r2SCAN+D3(BJ) gives orthorhombic Ga (Cmcm, no. 63) a density of electronic states g(E) within roughly 0.2 eV on either side of the Fermi level of 0.316 states/eV per atom and a ⟨v<sub>F</sub>⟩ of 14.34 10⁵ m/s.
HSE06 gives Ti4TaAl5 (P2/m) a density of electronic states g(E) within roughly 0.2 eV on either side of the Fermi level of 0.506 states/eV per atom.
PBEsol gives Hf3Rh2PdAl3 (P-62m) a density of electronic states g(E) within roughly 0.2 eV on either side of the Fermi level of 0.469 states/eV per atom.
LDA predicts that trigonal Hf<sub>2</sub>Ni<sub>4</sub>ZnAl(10-10) (P-3m1, no. 164) (10.5 Å film) has a density of electronic states g(E) within roughly 0.2 eV on either side of the Fermi level of 0.576 states/eV per atom.
HISS predicts that orthorhombic Mo<sub>2</sub>C(1 1 0) (7.4 Å film) has a density of electronic states g(E) within roughly 0.2 eV on either side of the Fermi level of 0.477 states/eV per atom.
r²SCAN predicts that tetragonal Ti<sub>2</sub>Fe(1 1 0) (I4/mmm, no. 139) (6.3 Å film) has a density of electronic states g(E) within roughly 0.2 eV on either side of the Fermi level of 0.853 states/eV per atom.
HSE06 gives trigonal CaScPt<sub>2</sub>Ga<sub>2</sub> (P-3m1, no. 164) a density of electronic states g(E) within roughly 0.2 eV on either side of the Fermi level of 0.449 states/eV per atom.
HISS predicts that orthorhombic Nb<sub>2</sub>W<sub>2</sub>Mo(1 1 0) (Fmm2, no. 42) (9.1 Å film) has a density of electronic states g(E) within roughly 0.2 eV on either side of the Fermi level of 0.584 states/eV per atom.
HISS gives hexagonal Sc<sub>2</sub>HfZn<sub>6</sub> (P6/mmm, no. 191) a density of electronic states g(E) within roughly 0.2 eV on either side of the Fermi level of 0.539 states/eV per atom.
PBEsol predicts that orthorhombic V<sub>5</sub>Si (Cmmm, no. 65) has a density of electronic states g(E) within roughly 0.2 eV on either side of the Fermi level of 0.957 states/eV per atom, a Hill-averaged shear modulus G<sub>H</sub> of 62.65 GPa, an E<sub>VRH</sub> of 170.5 GPa, a polycrystalline Poisson's ratio ν (Hill average) of 0.360, a longitudinal acoustic velocity (polycrystalline average) of 6.841 km/s and a polycrystalline shear wave velocity of 3.196 km/s.
r²SCAN gives B2 AgCd(1 1 0) (7.0 Å film) (remark: doubtful) a density of electronic states g(E) within roughly 0.2 eV on either side of the Fermi level of 0.352 states/eV per atom.
WC predicts that monoclinic Ag<sub>2</sub>GaAl<sub>6</sub> (C2/m, no. 12) has a density of electronic states g(E) within roughly 0.2 eV on either side of the Fermi level of 0.351 states/eV per atom.
r2SCAN+SOC gives the (001) surface of rock-salt YS (Fm-3m) (8.2 Å film) a density of electronic states g(E) within roughly 0.2 eV on either side of the Fermi level of 0.321 states/eV per atom.
vdW-DF-cx predicts that hexagonal Pt<sub>2</sub>AuCu(11-20) (P6<sub>3</sub>/mmc, no. 194) (6.9 Å film) (remark: doubtful) has a density of electronic states g(E) within roughly 0.2 eV on either side of the Fermi level of 0.615 states/eV per atom.
r²SCAN predicts that monoclinic Ti<sub>4</sub>CuSi<sub>4</sub>(0 1 0) (C2/m, no. 12) (7.2 Å film) has a density of electronic states g(E) within roughly 0.2 eV on either side of the Fermi level of 0.904 states/eV per atom.
r²SCAN predicts that tetragonal CaLa<sub>4</sub>Te<sub>5</sub>(0 0 1) (I4/mmm, no. 139) (16.0 Å film) has a density of electronic states g(E) within roughly 0.2 eV on either side of the Fermi level of 0.464 states/eV per atom.
LDA gives Pd2Ge (I4/mmm) a density of electronic states g(E) within roughly 0.2 eV on either side of the Fermi level of 0.321 states/eV per atom and a ⟨v<sub>F</sub>⟩ of 8.566 10⁵ m/s.
HSE06 predicts that the (110) surface of CrZn4 (I4/m) (4.2 Å film) has a density of electronic states g(E) within roughly 0.2 eV on either side of the Fermi level of 0.347 states/eV per atom, a spin polarisation of the electronic states near the Fermi level of -6.23 % and a maximum local spin moment of 3.832 μ_B.
r²SCAN predicts that rhombohedral Ag<sub>2</sub>TcI<sub>6</sub> (R-3, no. 148) has a density of electronic states g(E) within roughly 0.2 eV on either side of the Fermi level of 1.007 states/eV per atom.
HSEsol gives monoclinic Pt<sub>5</sub>In (C2/m, no. 12) a density of electronic states g(E) within roughly 0.2 eV on either side of the Fermi level of 0.691 states/eV per atom.
r2SCAN+rVV10 gives tetragonal V<sub>2</sub>CoPd(1 1 0) (P4/mmm, no. 123) (7.4 Å film) a density of electronic states g(E) within roughly 0.2 eV on either side of the Fermi level of 1.021 states/eV per atom.
PBEsol predicts that a (110) film of V4WRu (about 8 Å thick, with Os for the outermost Ru) has a density of electronic states g(E) within roughly 0.2 eV on either side of the Fermi level of 0.962 states/eV per atom.
HSE12s gives a slab model of the (110) surface of Pd<sub>2</sub>AuBi (about 9 Å thick) (remark: doubtful) a density of electronic states g(E) within roughly 0.2 eV on either side of the Fermi level of 0.356 states/eV per atom.
PBEsol gives monoclinic Co<sub>2</sub>PtNi<sub>2</sub> (C2/m, no. 12) a density of electronic states g(E) within roughly 0.2 eV on either side of the Fermi level of 1.153 states/eV per atom, a spin polarisation of the electronic states near the Fermi level of -69.75 %, a Hill-averaged shear modulus G<sub>H</sub> of 106.5 GPa, an E<sub>VRH</sub> of 278.5 GPa, a maximum local spin moment of 1.764 μ_B and a polycrystalline Poisson's ratio ν (Hill average) of 0.307.
r²SCAN predicts that monoclinic CaMgAuIn(1 1 0) (C2/m, no. 12) (8.2 Å film) has a density of electronic states g(E) within roughly 0.2 eV on either side of the Fermi level of 0.647 states/eV per atom.
r²SCAN gives Sb2CrS6 (C2/m) a density of electronic states g(E) within roughly 0.2 eV on either side of the Fermi level of 0.314 states/eV per atom, a spin polarisation of the electronic states near the Fermi level of -24.34 % and a maximum local spin moment of 2.761 μ_B.
MVS gives tetragonal ScPtCu(1 0 0) (I4mm, no. 107) (8.4 Å film) a density of electronic states g(E) within roughly 0.2 eV on either side of the Fermi level of 0.415 states/eV per atom.
OFR2 gives a slab model of the (111) surface of PdIn<sub>2</sub> (about 7 Å thick) (remark: doubtful) a density of electronic states g(E) within roughly 0.2 eV on either side of the Fermi level of 0.560 states/eV per atom.
r²SCAN gives AgCuAl3 (P-3m1) a density of electronic states g(E) within roughly 0.2 eV on either side of the Fermi level of 0.241 states/eV per atom.
PBEsol gives hexagonal Zr<sub>6</sub>PdSe<sub>2</sub> (P-62m, no. 189) a density of electronic states g(E) within roughly 0.2 eV on either side of the Fermi level of 0.570 states/eV per atom, a Hill-averaged shear modulus G<sub>H</sub> of 60.30 GPa, an E<sub>VRH</sub> of 156.9 GPa, an elastic stiffness coefficient c<sub>11</sub> of 211.0 GPa, an elastic stiffness coefficient c<sub>12</sub> of 90.40 GPa and an elastic stiffness coefficient c<sub>13</sub> of 97.24 GPa.
r2SCAN+rVV10 predicts that a sheet of MnCo2Se6 (C2/m) (2 layers) has a density of electronic states g(E) within roughly 0.2 eV on either side of the Fermi level of 0.388 states/eV per atom, a spin polarisation of the electronic states near the Fermi level of 12.22 % and a maximum local spin moment of 3.142 μ_B.
mBEEF gives trigonal NiCu<sub>2</sub> (P-3m1, no. 164) a density of electronic states g(E) within roughly 0.2 eV on either side of the Fermi level of 0.570 states/eV per atom and a ⟨v<sub>F</sub>⟩ of 5.010 10⁵ m/s.